GGA-PBEsol gives fcc neptunium dihydride (remark: not the ground state) a magnetization M of 1.29 μB/atom.
OFR2 gives gamma′-TiCo$_{3}$ a magnetization M of 0.68 μB/atom.
EV93 predicts that Rh$_{2}$CoCu$_{2}$Al$_{5}$ (Amm2) has a magnetization M of 0.05 μB/atom.
GGA-PBEsol gives the (11$\bar{2}$0) surface plane of Ru$_{2}$Ir$_{2}$Co (R3m) (d$_{slab}$ = 6.7 Å) a magnetization M of 0.31 μB/atom.
HSE06 gives the (0001) surface plane of calcium iridate (CaIrO$_{3}$) (R$\bar{3}$) (d$_{slab}$ = 4.8 Å) a magnetization M of 0.20 μB/atom.
HSE06 predicts that the (100) surface plane of europium dicarbide (EuC$_{2}$) (I4/mmm) (d$_{slab}$ = 3.8 Å) has a magnetization M of 2.33 μB/atom.
HSE06 gives NiNbO4 (I41md) a magnetization M of 0.17 μB/atom.
HSE12s gives the (100) surface plane of RbMnP (P4/nmm) (d$_{slab}$ = 13.4 Å) a magnetization M of 1.49 μB/atom.
r²SCAN predicts that NbVAs$_{2}$Te$_{2}$ (C2/c) has a magnetization M of 0.27 μB/atom.
r²SCAN gives V$_{5}$Co$_{8}$ (R$\bar{3}$m) (remark: doubtful) a magnetization M of 0.75 μB/atom.
HSE06 gives Ni$_{4}$Cu$_{3}$ (I4/mmm) a magnetization M of 0.38 μB/atom.
r²SCAN predicts that the (010) surface of Rb4NiO4 (C2/m) (6.3 Å film) has a magnetization M of 0.22 μB/atom.
GGA-PBEsol predicts that the (110) surface of Zr4FeCu3 (P4/mmm) (11.3 Å film) has a magnetization M of 0.02 μB/atom.
r²SCAN predicts that the (100) surface plane of ScFeSi (P4/nmm) (d$_{slab}$ = 9.7 Å) (remark: doubtful) has a magnetization M of 0.20 μB/atom.
rMS-RPBEl gives NaCl-type plutonium monoselenide a magnetization M of 2.92 μB/atom.
r²SCAN predicts that Fe$_{3}$RuGa$_{2}$ (P1) has a magnetization M of 1.49 μB/atom.